DFT results

SiH2I adsorbed at Co/Si-terminated CoSi(100) with 3.2 nm⁻² of pre-adsorbed Me-amd, 1.56 nm² cell, Me-amd: N,N'-dimethylacetamidinate by RPBE//rev-vdW-DF2 (remark: the same calculation in rev-vdW-DF2 missed its lab check on clean surfaces; the layer has a lower arrangement that the search missed; the clean surface's cell may differ in width) → change in adsorption energy relative to the clean surface (positive = weaker binding) 1.67 eV